Calculated properties

| Compound | Symmetry | System | Theory | Remark | ΔE_sub [eV] |
|---|---|---|---|---|---|
| monoclinic Sn2Si3GeN8 | Pm | Hf_Sn (site 1 of 2), 1 of 4 replaced | PBEsol | - | -3.85 |
| Ga5AlSb6 | P3m1 | Si substituting for Ga (site 4 of 5), 1 in 15 | PBE | doubtful | 1.06 |
| A15 IrTi3 | - | Ni_Ir, 1 of 8 replaced | MACE-MPA-0 (machine-learned potential) | - | 1.50 |
| W2Mo2Te5SSe2 | Cm | Sb substituting for Te (site 4 of 5), 1 in 10 | r2SCAN | doubtful: it includes the strain energy of another functional's geometry | 1.26 |